Calculated properties

Formula & Case & Functional & Remark & Initial-state chemical shift of the Zn 1s binding energy from its mean in the defect-free film [eV] & Defect-induced initial-state shift in the Zn 1s binding energy of the same atom [eV] \\
\hline
amorphous InGaZnO4 & Zn atom (bonded to 4 O; 2.04 Å from the defect) at an O vacancy holding one H (charge -1; as H on metal; the missing O was bonded to 2 Ga and 2 Zn; nearest metals Zn at 2.0 Å, Ga at 2.0 Å, Zn at 2.0 Å, Ga at 2.4 Å and Zn at 3.3 Å) & r2SCAN & not checked against measurements; a learned potential made the glass; metals trap two of the electrons, and in HSE06 such forms are almost never as stable as charge +1; without the cell's charged background, about 0.2 eV higher per unit of positive charge; with the core hole its sign may differ & -0.33 & -0.27 \\